{"compound": "atomic H on Mo(111)", "method": "r²SCAN+rVV10//rev-vdW-DF2", "remark": "the same calculation in rev-vdW-DF2 missed its lab check", "formation energy referenced to gas-phase H2 [eV]": -0.68}
{"compound": "C15 ZrMo2", "space_group": "Fd-3m", "method": "DFT-HSE06", "remark": "not checked against measurements", "ρ₀λ product (constant mean free path approximation) [×10⁻¹⁶ Ω m²]": 12.9}
{"compound": "Ga2O3 with an amorphous structure", "system": "Ga atom (bonded to 5 O; 2.16 Å from the defect) at an O vacancy holding one H (charge -1; as H on metal; the missing O was bonded to 3 Ga; nearest metals Ga at 1.7 Å, Ga at 1.9 Å, Ga at 2.2 Å, Ga at 2.7 Å and Ga at 3.2 Å)", "method": "DFT-r2SCAN", "remark": "such values missed their lab check; a learned potential made the glass; metals trap two of the electrons, and in HSE06 such forms are almost never as stable as charge +1", "⁷¹Ga quadrupole coupling constant (C_Q) [MHz]": -17.2, "quadrupolar asymmetry parameter η_Q": 0.38}
{"compound": "bare Si(100) slab with p(2×2) dimer buckling", "system": "O atom (bonded to 2 Si of the surface) of reacted N2O (split into N2 (with no bond to the surface) and O (on Si)), coverage = 0.85/nm2", "method": "HSE06 ΔSCF on r²SCAN+rVV10 geometries", "remark": "other products may be lower", "O 1s core-level binding energy (CLBE, from the surface's pre-adsorption vacuum level, aligned to one measured peak) [eV]": 536.15}
{"compound": "I2* dissociation to 2 I* on Co(0001)", "method": "harmonic transition-state theory on r²SCAN+rVV10//rev-vdW-DF2", "remark": "the same calculation in rev-vdW-DF2 missed its lab check on barriers; no saddle, as the path falls straight to the products; a reactant or product has no intact minimum", "log10(k_rev/s⁻¹) at 300 °C, per site at unit coverages": -15.0}
{"compound": "reaction CHC(C)O* + O* → CC(C)O* + OH* on the Ru(10-15) surface", "method": "rev-vdW-DF2", "remark": "not checked against measurements", "ΔE_r (each adsorbed species calculated separately) [eV]": 0.41}
{"compound": "clean NiAl(110) slab", "system": "C atom (bonded to H, 2 C and Mg; one of 5 alike) of intact adsorbed MgCp2, coverage = 1.08/nm2", "method": "r²SCAN ΔSCF on r²SCAN+rVV10 geometries", "remark": "not checked against measurements; partly dissociated, with a bond stretched by over 18%", "core-level C 1s binding-energy shift (relative to C bonded to H, 2 C and Mg in gaseous MgCp2, after adding the adsorbate-free surface's work function) [eV]": -0.95, "initial-state part of the C 1s shift (relative to C bonded to H, 2 C and Mg in gaseous MgCp2, after adding the adsorbate-free surface's work function) [eV]": 0.77, "final-state (screening) part of the C 1s shift (relative to C bonded to H, 2 C and Mg in gaseous MgCp2, after adding the adsorbate-free surface's work function) [eV]": -1.72}
{"compound": "amorphous Si3N4, surface groups: 4.3 NH2/nm² + 4.3 NH/nm²", "system": "reaction C2H3O2* + H* → CH4 + CO2* at a full inhibitor layer of acetic acid (bound by AcOH + NH2* → C2H3O2* + NH3; 4.3 per nm²), A = 1.16 nm² per cell", "method": "rev-vdW-DF2//r²SCAN+rVV10", "remark": "r2SCAN+rVV10 missed its lab check on layers' densities and losses; its edge-sharing tetrahedra may be unusually reactive; one patch of a glass that a learned potential made; the slab has a lower form", "kinetic barrier [eV]": 3.59, "energy of reaction to the adsorbed products [eV]": 0.24, "energy change of reaction, with the gaseous product released from the surface [eV]": 0.34, "desorption energy E_des of the gas-phase product [eV]": 0.10}
{"compound": "pair of neutral Co and Tc atoms in vacuum", "system": "lowest electronic state found, interaction energy divided by the bare nuclear Coulomb repulsion", "method": "scalar-relativistic r²SCAN", "remark": "not checked against measurements; r2SCAN's free Co atom has a configuration that isn't the lowest in CCSD(T); r2SCAN's free Tc atom has a configuration that isn't the lowest in CCSD(T)", "interatomic screening function at 1.5 Å separation": 0.000455, "interatomic screening function at 1.6 Å separation": 0.000171, "interatomic screening function at 1.8 Å separation": -0.000106, "interatomic screening function at 2 Å separation": -0.000275}
{"compound": "aqueous cleavage of the Si-Si bond of SiH2-SiH2 in the ring SiH2(SiH2)5 (a cluster model of amorphous silicon) by water", "system": "associative mechanism, in pure water, 3 extra water molecules treated explicitly", "method": "r²SCAN-D4/SMD//B3LYP-D4", "remark": "this method missed its lab check", "ΔG of the reactant complex vs. separated reactants (25 °C) [kJ/mol]": 21.8, "relative Gibbs energy of intermediate 1 (adduct, 25 °C, separated reactants = 0) [kJ/mol]": 103.0, "free energy of the second transition state (Si–Si bond breaking) with respect to the isolated reactants at 25 °C [kJ/mol]": 120.4, "Gibbs free energy of the second intermediate (bond cleaved, new group on the central atom) relative to the separated reactants at 25 °C [kJ/mol]": 103.4, "Gibbs free energy change from the separated reactants to the product complex at 25 °C [kJ/mol]": -33.3}
{"compound": "F atom adsorbed on the Al/Ir-terminated (110) surface of IrAl", "method": "optB88-vdW//rev-vdW-DF2", "remark": "the same calculation in rev-vdW-DF2 missed its lab check on binding energies", "harmonic ΔG_ads at 200 °C, 10 Pa [eV]": -3.61, "harmonic ΔG_ads at 300 °C, 10 Pa [eV]": -3.41, "harmonic ΔG_ads at 400 °C, 10 Pa [eV]": -3.21}
{"compound": "amorphous mixed oxide of indium, gallium and zinc in the atomic proportions 3:1:2", "system": "O atom (bonded to 4 In; 2.60 Å from the defect) at an O vacancy holding two H (charge +2; as one H on metal and a hydroxyl; the missing O was bonded to 4 In; nearest metals In at 2.0 Å, In at 2.2 Å, In at 2.3 Å, In at 2.5 Å and Ga at 3.5 Å)", "method": "DFT-r2SCAN", "remark": "not checked against measurements; a learned potential made the glass; includes a lasting rearrangement of the glass; without the cell's charged background, about 0.2 eV higher per unit of positive charge; with the core hole its sign may differ", "initial-state O 1s core-level shift (CLS) from the mean O binding energy in the defect-free film [eV]": 0.92, "initial-state contribution to the O 1s binding energy shift, referenced to the same atom with no defect present [eV]": 0.34}
{"compound": "gaseous CH2Ph", "system": "name: benzyl radical", "method": "ωB97M-V without VV10//ωB97X-D3(BJ)", "remark": "not checked against measurements", "mean static electronic polarizability volume α′ [Å3]": 13.1}
{"compound": "interstitial H in a stack of amorphous HfO2 and amorphous SiO2 between TiN(001) electrodes with 1.7 more O per nm²", "system": "2.3 Å from the electrode's outer plane at interface 2 (with the amorphous SiO2), 8.6×10¹³ per cm²", "method": "DFT-r2SCAN", "remark": "one site in one model", "number of electrons transferred from the defect to the electrode (Bader)": 0.45, "nearest-neighbour distance of the H atom (H–O) [angstrom]": 0.990, "Q_Bader(H) [e]": 0.65}
{"compound": "polar orthorhombic (Pca21) HfO2 with La on 12.5% of the cation sites and W on 6.25% of the cation sites", "system": "0 GPa, Hf26La4W2O64 quasirandom supercell, single configuration", "method": "r²SCAN+rVV10", "remark": "not checked against measurements", "arithmetic mean of the Voigt and Reuss bulk moduli [GPa]": 183, "modulus of rigidity (Hill average) [GPa]": 89}
{"compound": "bare, unpassivated (-111) surface of the monoclinic polymorph of ZrO2", "system": "O atom (bonded to C; one of 3 alike) of intact adsorbed Mo(CO)6, coverage = 0.75/nm2", "method": "r²SCAN ΔSCF on r²SCAN+rVV10 geometries", "remark": "its lab check passed, but had no case like this", "O 1s core-level binding energy (CLBE, from the surface's pre-adsorption vacuum level, aligned to one measured peak) [eV]": 538.19, "O 1s BE shift from the substrate signal [eV]": 3.04, "initial-state contribution to the substrate-referenced oxygen 1s binding-energy shift [eV]": 2.21, "ΔBE_final(O 1s) vs. substrate peak [eV]": 0.83}